At the HSE level, MnFe2Al3 [Cmmm] shows a net magnetic moment μ of 1.5 μ_B/atom.

According to PBEsol+SOC, MnCu₄Se₄ [I-42m, tetragonal] (at 16 GPa) has a net magnetic moment μ of 0.3 μ_B/atom.

At the r²SCAN level, RuLiBr₄ [I-4, tetragonal] (remark: doubtful: a missing or small moment may come from starting with too little spin, or none) shows a net magnetic moment μ of 0.2 μ_B/atom.

At the r²SCAN level, VMgO₃ [Cmcm, orthorhombic] (-2% uniaxial strain along [001]) shows a net magnetic moment μ of 0.2 μ_B/atom.

According to BEEF-vdW, ordered Co₂NiAl₁.₅In₁.₅ [I4/mmm, tetragonal] has a net magnetic moment μ of 0.2 μ_B/atom.

At the DD-RSH-CAM level, NiMg₃O₄ [Pm-3m, cubic] (+3% uniaxial strain along [110], other dimensions held) shows a net magnetic moment μ of 0.0 μ_B/atom.

According to BEEF-vdW, Au₃Ag₅V₂ [Amm2, orthorhombic] has a net magnetic moment μ of 0.5 μ_B/atom.

At the rVV10 level, NiVF6 [R-3] (remark: not the ground state) shows a net magnetic moment μ of 0.4 μ_B/atom.